First-principles data

When interstitial C in Mo (Im-3m) is calculated with LAK + defect scattering theory, the residual resistivity increase per at.% of defects, dilute limit is 6.10 μΩ cm per at.%.

We ran PBEsol + defect scattering theory on Al on Sc's site in Al2Sc (Fd-3m) (remark: not checked against measurements) and found that its residual resistivity increase per at.% of defects, dilute limit is 18.5 μΩ cm per at.%.

When a substitutional Te atom in ruthenium (P6_3/mmc) is calculated with r2SCAN + defect scattering theory, the Tr(Δρ0)/(3c) (c → 0) is 8.81 μΩ cm per at.%, the dρ_0,a/dc (c → 0) is 9.38 μΩ cm per at.% and the c-axis residual resistivity per atomic percent in the dilute limit is 7.69 μΩ cm per at.%.

When off-center substitutional F at the Al site in CuAl (C2/m) (Al 2d site, unit cell with β = 125°) is calculated with r2SCAN + defect scattering theory (remark: not checked against measurements), the Tr(Δρ0)/(3c) (c → 0) is 18.8 μΩ cm per at.%, the dρ_0,a/dc (c → 0) is 22.0 μΩ cm per at.%, the dilute-limit defect resistivity per at.% for current along b is 15.8 μΩ cm per at.% and the c-axis residual resistivity per atomic percent in the dilute limit is 15.9 μΩ cm per at.%.

When an interstitial C atom in Al3Y (P6_3/mmc) is calculated with PBEsol + defect scattering theory (remark: not checked against measurements), the Tr(Δρ0)/(3c) (c → 0) is 29.1 μΩ cm per at.%.

We ran RPBE + defect scattering theory on a Mo antisite on the Al site in Al5Mo (R-3c) (Al 12c site) (remark: not checked against measurements) and found that its Tr(Δρ0)/(3c) (c → 0) is 53.3 μΩ cm per at.%.

When Al vacancy in Al2Ti (Cmmm) (the 4j Al site, with the a axis shorter than b) is calculated with PBEsol + defect scattering theory (remark: not checked against measurements), the Tr(Δρ0)/(3c) (c → 0) is 25.8 μΩ cm per at.%.

We ran LAK + defect scattering theory on an interstitial Pd atom in cobalt disilicide (Fm-3m) (remark: not checked against measurements) and found that its residual resistivity increase per at.% of defects, dilute limit is 7.30 μΩ cm per at.%.

We ran PBEsol + defect scattering theory on a substitutional Be atom in tungsten (Im-3m) (remark: spin-orbit coupling would change it) and found that its residual resistivity increase per at.% of defects, dilute limit is 7.25 μΩ cm per at.%.

We ran RPBE + defect scattering theory on an interstitial Cl atom in Ni5Al3 (Cmmm) (axes labelled so that a is shorter than b) (remark: not checked against measurements; a host atom left its site as it relaxed) and found that its Tr(Δρ0)/(3c) (c → 0) is 35.5 μΩ cm per at.%.

We ran LAK + defect scattering theory on the Al vacancy in OsAl (Pm-3m) (remark: not checked against measurements; spin-orbit coupling would change it) and found that its residual resistivity increase per at.% of defects, dilute limit is 6.98 μΩ cm per at.%.

We ran LAK + defect scattering theory on interstitial N in Ta2Si (I4/mcm) (remark: not checked against measurements; spin-orbit coupling would change it) and found that its Tr(Δρ0)/(3c) (c → 0) is 30.9 μΩ cm per at.%.